{"compound": "Sc3ZnN", "space_group": "R-3c", "method": "PET-OMAD-S+D3(BJ) (machine-learned potential)", "formation energy [eV per atom]": -1.14}
{"compound": "SrAu3Zn2", "space_group": "P6/mmm", "method": "HSE06", "formation energy [eV per atom]": -0.46}
{"compound": "SrAg₃Ga₂", "space_group": "C2/m", "method": "r2SCAN+SOC", "remark": "doubtful: it includes the strain energy of another functional's geometry", "formation energy [eV per atom]": -0.24}
{"compound": "BeHg₃S₄", "space_group": "I-42m", "method": "r²SCAN", "formation energy [eV per atom]": -0.46}
{"compound": "GeSe2", "space_group": "P41212", "measured": "GeSe2 (phase not stated): formation enthalpy = -93.2 kJ/mol (single crystal, 298.15 K, mean of two discrepant calorimetric methods, uncertainty 12 kJ/mol, fluorine combustion)", "method": "LAK", "remark": "doubtful: it includes the strain energy of another functional's geometry", "formation energy [eV per atom]": -0.22}
{"compound": "Bi2S2Te", "space_group": "R3m", "method": "LDA", "remark": "doubtful: it includes the strain energy of another functional's geometry", "formation energy [eV per atom]": -0.36}
{"compound": "LaRhGa₄Si₂", "space_group": "P4/mmm", "method": "HSE06", "formation energy [eV per atom]": -0.59}
{"compound": "Ba₄AsSe₂", "space_group": "Cmcm", "method": "MACE-MPA-0 (machine-learned potential)", "formation energy [eV per atom]": -1.51}
{"compound": "Ba₂In₂O₅ (barium indium oxide)", "space_group": "P4/mmm", "method": "SevenNet-0 (machine-learned potential)", "formation energy [eV per atom]": -2.05}
{"compound": "Ba₄AlInSn₂As₂", "space_group": "Pm", "method": "GAM", "formation energy [eV per atom]": -0.34}
{"compound": "Al₂Ga₃N₃As₂", "space_group": "C2", "method": "r²SCAN", "formation energy [eV per atom]": -0.59}
{"compound": "Hf₂VN₂", "space_group": "C2/m", "method": "r²SCAN", "formation energy [eV per atom]": -1.51}